DFT (r2SCAN) gives the (001) surface of NaPt8 (C2/m) a surface energy of 1.13 J/m^2.